First-principles data

At the r²SCAN+D4 level, a nanosheet of LiOH (space group P4/nmm) (2 layers) shows an electron affinity of 0.62 eV.

According to rSCAN, the (100) surface of LiAgF2 (space group Pmn21) (6.3 Å film) has an electron affinity of 4.48 eV.

According to HSE06@PBE, a nanosheet of indium telluride InTe (space group P6_3/mmc) (2 layers) has an electron affinity of 3.88 eV.

At the LDA level, the (11-20) surface of aluminum gallium magnesium oxide AlGaMgO4 (space group R3m) (7.9 Å film) shows an electron affinity of 3.57 eV.

At the r²SCAN+D3(BJ) level, the α-cristobalite-like CO2(001) surface (4.2 Å film) shows an electron affinity of 3.46 eV.

According to PBE, the (11-20) surface of indium gallium aluminum arsenide In2Ga2AlAs5 (space group R3m) (8.4 Å film) has an electron affinity of 3.95 eV.

According to PBE, the (11-20) surface of indium scandium zinc oxide InScZnO4 (space group R3m) (8.5 Å film) has an electron affinity of 3.25 eV.

According to PBE, the (001) surface of YNbO4 (space group P21) (5.3 Å film) has an electron affinity of 1.17 eV.

According to PBE, the (001) surface of LuN (space group Fm-3m) (11.7 Å film) has an electron affinity of 3.07 eV.

At the PBEsol level, the ordered Cd0.5Zn0.5Se(010) surface (space group Cm) (10.3 Å film) shows an electron affinity of 4.15 eV.

At the HSEsol level, a nanosheet of Mo3S4SeTe (space group Cm) (2 layers) (remark: doubtful) shows an electron affinity of 3.73 eV.

At the r2SCAN level, the (11-20) surface of sodium bismuth telluride NaBiTe2 (space group R-3m) (9.0 Å film) shows an electron affinity of 3.64 eV.

At the r2SCAN level, the (0001) surface of gallium indium oxide GaInO3 (space group R-3) (14.1 Å film) shows an electron affinity of 3.89 eV.

At the rev-vdW-DF2 level, a nanosheet of β-PbO (2 layers) shows an electron affinity of 2.53 eV.

According to PBEsol, the ordered Sn0.5Si0.5O2(010) surface (space group Cmmm) (12.9 Å film) has an electron affinity of 5.82 eV.

According to PBE, the ordered Sr0.5Ba0.5H2(101) surface (space group P4/mmm) (3.5 Å film) has an electron affinity of 1.89 eV.

According to PBE+rVV10L, a sheet of WSeTe (space group P-3m1) (1 layer) (remark: doubtful) has an electron affinity of 3.92 eV.

According to PBEsol, the (110) surface of thortveitite-type In2Ge2O7 (space group C2/m) (15.9 Å film) has an electron affinity of 5.92 eV.

At the HSE06@PBE level, the (110) surface of HfSiO4 (space group I41/amd) (4.6 Å film) shows an electron affinity of 3.33 eV.

At the LDA level, the ZrGeTe4(110) surface (space group Cmc2_1) (11.5 Å film) shows an electron affinity of 4.51 eV.

At the PBE level, a nanosheet of PtSSe (space group P2_1/m) (3 layers) shows an electron affinity of 4.59 eV.

According to LDA, the BiCdS2Br(100) surface (space group C2/m) (13.2 Å film) has an electron affinity of 4.63 eV.

At the LDA level, the wurtzite ZnSe(10-10) surface (space group P6_3mc) (14.0 Å film) shows an electron affinity of 4.29 eV. Experiment gives ZnSe (F-43m) an electron affinity of 4.09 eV (approximate value).

According to PBE, a nanosheet of magnesium aluminum hydride MgAl2H8 has an electron affinity of 3.08 eV.

According to HSE06+D3(BJ), the Cd2HgS2Se(11-20) surface (space group P3m1) (8.4 Å film) has an electron affinity of 4.18 eV.

According to HSE06, the (001) surface of cubic TiS2 (space group Fd-3m) (9.8 Å film) has an electron affinity of 5.50 eV.

According to r2SCAN, the zircon-type VLuO4(110) surface (space group I4_1/amd) (5.0 Å film) has an electron affinity of 4.49 eV.

According to LDA, a nanosheet of lead selenide PbSe (space group Cmcm) (3 layers) has an electron affinity of 3.79 eV. When PbSe (Fm-3m) is measured, the electron affinity is 4.2 eV.

At the PBEsol level, the (11-20) surface of B2PSb (space group P3m1) (3.5 Å film) shows an electron affinity of 4.43 eV.

According to PBEsol, a nanosheet of rhombohedral MoS2 (2 layers) (remark: doubtful) has an electron affinity of 4.26 eV. As measured, MoS2 (P63/mmc) has an electron affinity of 4 eV.

According to PBE+D3(BJ), a nanosheet of cadmium tin oxide CdSn3O4 (space group Amm2) (1 layer) (remark: doubtful) has an electron affinity of 3.58 eV.

According to PBE+D3(BJ), a nanosheet of WSSe (space group Imm2) (2 layers) has an electron affinity of 3.78 eV.